Task: estimate the r2SCAN+rVV10 result for Fm-3m NaBr(100) on Fd-3m Si(110), fit 2.
Answer: separation work 0.265 J m-2, shortest interatomic distance across the interface 2.47 Å and interface dipole Δ -1.61 eV

Q: What does r2SCAN+rVV10 give for Cu(111) on Mo2N(101) (anti-anatase structure)?
A: The ideal work of separation (W_sep) is 2.74 J m-2, the W_ad (capped at 2γ_metal) is 2.74 J m-2, the θ_c is 61.3 degrees and the separation between the metal and substrate slabs is 1.77 Å.

Task: estimate the DFT-r2SCAN result for the (001) surface of Ba2CuO3 (Immm).
Answer: surface energy per unit area 0.5 J m-2

Q: What does r2SCAN+rVV10 give for face-centered cubic gold (110) grown on wurtzite-stannite Cu2CdSiS4 (010)?
A: The shortest interatomic distance across the interface is 2.45 Å and the interface dipole Δ is 0.285 eV.

Q: What does r2SCAN+rVV10 give for Fm-3m Al(110) on Fd-3m Lu2Ti2O7(110)?
A: The shortest interatomic distance across the interface is 1.79 Å and the interface dipole Δ is 1.01 eV.

Q: What does r2SCAN+rVV10 give for tetragonal MgGa2SnN4 (I-42m)?
A: The formation energy per atom is -0.6 eV per atom.

Task: estimate the r2SCAN+rVV10 result for orthorhombic Y3Ge5 (001) grown on face-centered cubic gold (100).
Answer: separation work 2.57 J m-2, shortest interatomic distance across the interface 2.53 Å and Φ(Y3Ge5) − Φ(Au) -0.771 eV

Q: What does r2SCAN+rVV10 give for tetragonal pentamolybdenum trisilicide (101) grown on hexagonal magnesium (0001)?
A: The separation work is 2.44 J m-2, the shortest interatomic distance across the interface is 2.62 Å and the Φ(Mo5Si3) − Φ(Mg) is 0.740 eV.

Q: What does DFT-r2SCAN give for tetragonal CaLa5Te8 (I-4) (remark: the crystal is unstable)?
A: The −ΔE for reaction with Mg(s) is 0.19 eV per Mg atom.

As measured, SrBi2Ta2O9 (Cmc21) has a band gap of 3.94 eV (photoconductivity).
Q: What does DFT-HSE06 give for Aurivillius-phase SrBi2Ta2O9 (Cmc2_1)?
A: The calculated E_g^dir is 3.75 eV and the calculated band-gap energy (incl. SOC) is 3.74 eV.

Task: estimate the r2SCAN with HSE06 band edges result for a-ZrO2 with a W3Ta overlayer (remark: a learned potential made the glass; doubtful).
Answer: p-type barrier height 3.96 eV

Task: estimate the r2SCAN+rVV10 result for face-centered cubic platinum (110) grown on trigonal Co2AlSi2 (01-11), fit 3.
Answer: separation work 4.31 J m-2, shortest interatomic distance across the interface 2.28 Å and Φ(Pt) − Φ(Co2AlSi2) 0.702 eV

Q: What does r2SCAN+rVV10 give for tetragonal titanium aluminide (001) grown on orthorhombic iron diselenide (101) (remark: this method failed a lab check: work of separation)?
A: The separation work is 3.33 J m-2.

Q: What does a dielectric-dependent hybrid with spin–orbit coupling give for the PbZr0.25Ge0.75O3/silver antimonate heterojunction, strained to SrTiO3 (001) (remark: this method failed a lab check: barrier for electrons)?
A: The conduction band offset (AgSbO3 relative to PbZr0.25Ge0.75O3) is -2.30 eV.

Task: estimate the HSE06 with spin–orbit coupling result for the In0.1875Al0.125Ga0.6875As0.875Sb0.125/Al0.25Ga0.75As heterojunction, strained to GaAs (001).
Answer: conduction band offset (Al0.25Ga0.75As relative to In0.1875Al0.125Ga0.6875As0.875Sb0.125) 0.248 eV, valence band offset (In0.1875Al0.125Ga0.6875As0.875Sb0.125 relative to Al0.25Ga0.75As) 0.376 eV, calculated band gap E_g of In0.1875Al0.125Ga0.6875As0.875Sb0.125 1.00 eV and calculated band gap E_g of Al0.25Ga0.75As 1.62 eV

Task: estimate the r2SCAN+rVV10 with HSE06 band edges result for orthorhombic AgCu2PS4 (110)/tetragonal Ca4As2O (001).
Answer: valence band offset (AgCu2PS4 relative to Ca4As2O) -1.11 eV and conduction band offset (AgCu2PS4 relative to Ca4As2O) -0.479 eV